{"formula": "AlIn₂N₃", "sg": "Cmc2₁, No. 36", "xc": "r2SCAN + SOC", "Sa (undoped, 900 K) [uV/K]": -616, "intrinsic Seebeck coefficient along the b axis at 900 K [uV/K]": -604, "Sc (undoped, 900 K) [uV/K]": -628}
{"formula": "Ca₆Se₅S", "sg": "C2/m, No. 12", "xc": "r2SCAN+rVV10", "vibrational free energy at 50 K [meV/atom]": 30, "vibrational free energy at 100 K [meV/atom]": 27, "vibrational free energy at 200 K [meV/atom]": 8, "vibrational free energy at 298 K [meV/atom]": -21, "vibrational free energy at 600 K [meV/atom]": -154, "vibrational free energy at 1000 K [meV/atom]": -391}